[r2SCAN on r2SCAN+rVV10 geometries] amorphous GeSe, reaction Ge-Se + H2 → Ge-H + H-Se of one molecule with one Ge-Se bond, at one 2.38 Å bond picked as typical, with the attacked Ge bonded to 2 Se and 2 Ge, and the leaving Se to 2 Ge at an angle of 105° to the bond (remark: barely checked against measurements; a learned potential made the glass; other bonds change too; probably about 0.2 eV too low, to judge by coupled cluster on molecules): transition-state energy (relative to the free gas and the empty glass) = 1.92 eV, activation barrier (from the molecule's lowest state beside the bond) = 1.23 eV
[r2SCAN+rVV10 on rescaled r2SCAN geometries] AlV₂C (P6₃/mmc), Nᵢ center, under 1 bar each of NH3 and H2, if no compound forms (remark: not checked against measurements; beyond the dilute limit, so only a formal value): log10 of the solubility in N atoms per host atom (100 °C) = 3.6, log10 of the solubility in N atoms per host atom (400 °C) = 2.2, log10 of the solubility in N atoms per host atom (800 °C) = 1.8
[hybrid DFT (HSE06)] baddeleyite-type HfO₂, Niᵢ center, net spin 1 μB at charge +3 and 0 μB at charge +2 (remark: such values missed their lab check): emission width at 0 K (electron capture at charge +3) = 0.51 eV
[optB88-vdW//rev-vdW-DF2] cyclic CH(O)CHCHCH₂CHCH adsorbed on the Rh(100) surface (remark: the same calculation in rev-vdW-DF2 missed its lab check): formation energy (against H2O(g), CH4(g) and H2(g)) = 4.74 eV
[DFT (r2SCAN)] interstitial titanium impurity in amorphous hydrogenated silicon-rich nitride (SiN:H, 13% H), charge 0, mean over cells' lowest sites (remark: not checked against measurements; the glass is a bond-switching model): solution energy (against bulk Ti) = 0.22 eV, solution energy (against a free Ti atom) = -4.42 eV
[LAK on r2SCAN geometries] amorphous InGaZnO₄ generated with a cooling rate of 3 K/ps, O atom (bonded to 4 In; 3.57 Å from the defect) at an O vacancy holding two H (charge 0; as two H on metals; the missing O was bonded to 2 In and 2 Zn; nearest metals In at 2.0 Å, Zn at 2.0 Å, Zn at 2.2 Å, In at 2.7 Å and Ga at 3.3 Å) (remark: such values missed their lab check; a learned potential made the glass): quadrupole coupling C_Q of ¹⁷O = 1.09 MHz
[ωB97M-V with measured sublimation enthalpies] the reaction Ir(C2H4)2Cp(g) + 9/16 N2H4(g) → Ir(s) + 7/8 CpH(g) + 7/4 C2H4(g) + 9/8 HCN(g) + 15/16 H2(g) (remark: this method missed its lab check): reaction enthalpy at 298 K = 0.89 eV
[ωB97X-D3(BJ)] vapor-phase conversion of PtF₆ and SiH₂Cl₂ into PtClF₅ and SiH₂ClF by exchange of ligands: Pt-Cl distance (new bond in the first product) = 2.23 Å, Pt-Cl Mayer bond order (new bond in the first product) = 0.96, Hirshfeld charge on the Pt in the first product = 0.91 e, Si-F distance (new bond in the second product) = 1.59 Å, Si-F Mayer bond order (new bond in the second product) = 1.11, Hirshfeld charge on the Si in the second product = 0.44 e
[DFT (r2SCAN)] non-crystalline Ga-Zn oxide of metal composition Ga:Zn = 2:1, O atom (bonded to 2 Ga and 1 Zn at 1.86 to 1.95 Å) (the lower in coupling of 2 such), defect-free, quenched sample 5 (remark: such values missed their lab check; a learned potential made the glass): quadrupole coupling C_Q of ¹⁷O = 5.63 MHz, field-gradient asymmetry η = 0.69
[hybrid DFT (HSE06)] O interstitial near where HfO₂ meets the (0001) face of GaN, 4.4 Å into the amorphous HfO2 from interface 2, the N face, (000-1), of GaN against HfO2, bonded to 3 Hf + 1 O at charge 0, bonded to 4 Hf at charge -2 (remark: one site in one model; this method missed its lab check): isotropic O-17 hyperfine coupling of the atom with the most spin (charge state -1) = -53.2 MHz
[DFT (r2SCAN)] non-crystalline In-Ga oxide of metal composition In:Ga = 1:2, O atom (bonded to 1 In and 2 Ga; 3.53 Å from the defect) at an O vacancy (charge +2; the missing O was bonded to 1 In and 2 Ga; nearest metals Ga at 2.0 Å, Ga at 2.3 Å, In at 2.5 Å, Ga at 2.9 Å and Ga at 3.1 Å) (remark: such values missed their lab check; a learned potential made the glass): quadrupole coupling C_Q of ¹⁷O = 4.51 MHz, field-gradient asymmetry η = 0.28
[hybrid DFT (HSE06)] GaP, (Cd_Ga + Zn_Ga) complex, charge -1, spin 1/2, about Cs symmetry, nucleus: P with 3 Ga at 2.34 to 2.36 Å and 1 Zn at 2.39 Å, 3.69 Å from the atom with the most spin (remark: the isotropic part lacks core polarization): isotropic ³¹P hyperfine coupling a = 90.3 MHz, axial ³¹P hyperfine coupling b (A∥ = a + 2b) = 46.9 MHz
[rev-vdW-DF2//r2SCAN+rVV10] clean germanium (001) surface with a 2×1 reconstruction, reaction Ga (second layer) + Ge (top layer) → Ga (top layer) + Ge (second layer) (direct exchange between the top two layers; the two bonded atoms swap places directly, with no adatom or vacancy to help), 2.56 nm² cell (remark: not checked against measurements): reverse barrier (largest rise from a minimum to a saddle) = 1.16 eV
[DD-r2SCAN] α-Al2O3 (R-3c), C on Al's site, net spin 1 μB at charge -2 and 2 μB at charge -3 (remark: one charge is never the lowest (negative U); the spin is unsure): mass-weighted displacement ΔQ between the charge states (-2/-3) = 2.21 amu^½ Å, largest displacement of an atom between the charge states (-2/-3) = 0.36 Å
[HSE06 (partly with r2SCAN force constants) + T-matrix and Boltzmann transport] InAs, Sn_As center, charge +1, 2 unpaired electrons, no free-carrier scattering (remark: the same calculation in r2SCAN missed its lab check on dopants that give free carriers; the defect's scattering is probably a little low; leaves out scattering by the defect's spin or reorientation; rough, as its electronic state depends on the k-points): threshold defect concentration (lowering the lattice thermal conductivity at 300 K by 10%) = 3.8e+18 cm⁻³, threshold defect concentration (lowering the lattice thermal conductivity at 300 K by 50%) = 7.9e+19 cm⁻³
[DFT (r2SCAN)] Y on Ta's site in amorphous TaB2, mean over sites (remark: a learned potential made the glass): Bader charge of Y = 1.56 e, Bader volume of Y = 12.1 Å³, magnetic moment of Y = 0 μB, distance from Y to its nearest atom = 2.38 Å
[PBEsol + non-self-consistent spin-orbit coupling on rescaled r2SCAN geometries] Al₃Os₂ (I4/mmm), freestanding 2.83-nm-thick (001)-oriented thin film, 20 atomic layers, both faces Al-terminated and cut 1.26 Å above the next Os layer, 300 K, current along [110] (remark: not checked against measurements): ballistic conductance per width (Fermi level shifted by -0.2 eV) = 28.8 G₀/nm, ballistic conductance per width (Fermi level shifted by -0.1 eV) = 23.6 G₀/nm, ballistic conductance per width (Fermi level shifted by +0.1 eV) = 16.2 G₀/nm, ballistic conductance per width (Fermi level shifted by +0.2 eV) = 13.6 G₀/nm
[harmonic transition-state theory on rev-vdW-DF2] I2* dissociation to 2 I* on NiSi(111) (Ni/Si termination, 13.0 O/nm² precoverage), 1.16 nm² cell (remark: this method missed its lab check on clean surfaces' barriers; the layer has a lower arrangement that the search missed; the surface itself rearranges; counts from the reactant's rearranged layer; the top may be too high, as its layer is in a higher form than the reactant's; may include a further rebuilding of the surface; any barrier to entering the layer is left out; only an estimate, as no saddle converged): log10 of the reaction probability per collision from the gas (300 °C, if the layer doesn't block it) = 0.0
[transition-state theory on HSE06-D3(BJ)//r2SCAN+rVV10 with a ωB97M-V cluster correction] hydroxylated α-cristobalite SiO₂(101) (single silanols, 4.9 OH/nm²), reaction OH* + phenol → OPh* + H2O (surface group's replacement), 1.63 nm² cell (remark: not checked against measurements): log10 of the rate of crossing the barrier in s⁻¹ (from the gas at 1 Torr, per free site, 200 °C) = -6.4, log10 of the rate of crossing the barrier in s⁻¹ (from the gas at 1 Torr, per free site, 300 °C) = -5.3, log10 of the rate of crossing the barrier in s⁻¹ (from the gas at 1 Torr, per free site, 400 °C) = -4.5, log10 of the rate constant of crossing the barrier in s⁻¹ (from the adsorbed state, 100 °C) = -8.5, log10 of the rate constant of crossing the barrier in s⁻¹ (from the adsorbed state, 200 °C) = -4.1, log10 of the rate constant of crossing the barrier in s⁻¹ (from the adsorbed state, 300 °C) = -1.3
[PBEsol with a finer k-mesh on r2SCAN+rVV10 geometries] zero-bias MIM junction of FE HfO₂(111) (Pca2_1) with Ru(0001) on both sides, 6 cation planes thick, hcp Ru strained to fit the film, abrupt single-domain model, polarization counted from cubic fluorite, with 1/2 O added for each outermost cation at its top interface, polarized away from the top interface (remark: not checked against measurements; includes any change in the interface's reconstruction): energy change from the stoichiometric interface (relative to O2 at 0 K, uncorrected) = -2.40 eV per O added
[r2SCAN+rVV10] Si(OEt)4 adsorbed on bare Ti(0001), coverage 0.84 per nm², intact (remark: this method missed its lab check; the slab's magnetism is unchecked; the slab's magnetism is probably much exaggerated; at best metastable, as a reacted form is lower in r2SCAN+rVV10): adsorption energy (negative if bound) = -2.27 eV
[TASK] silicon dangling bond back-bonded to three N atoms with an F atom added, near the interface of Si₃N₄ on the polar faces of GaN, 1.0 Å into the amorphous Si3N4 from interface 2, the N face, (000-1), of GaN against Si3N4 (remark: one site in one model; shallow levels aren't counted; a lower structure may be missing; the carrier is trapped on other atoms nearby): stable charge with the Fermi level at the VBM of GaN = 1 e, stable charge with the Fermi level at the CBM of GaN = 0.00 e
[hybrid DFT (HSE06)] ordered Hf₀.₅Zr₀.₅O₂ (Pc), (La_Hf + Sc_Hf) complex, polar orthorhombic phase, Hf and Zr in alternate (001) planes, charge -1, spin 1/2, about C1 symmetry, nucleus: Zr with 7 O at 2.03 to 2.30 Å, 3.96 Å from the atom with the most spin (remark: this charge is never the stable one; the isotropic part is numerically unsure by about 3 MHz; the isotropic part lacks core polarization): isotropic ⁹¹Zr hyperfine coupling a = -19.3 MHz
[rev-vdW-DF2] decomposition of SiBrCl* into SiCl* and Br* over the Mo/Si-terminated (110) facet of MoSi₂ in its tetragonal phase (remark: this method missed its lab check): activation barrier from the adsorbed reactant = 0.07 eV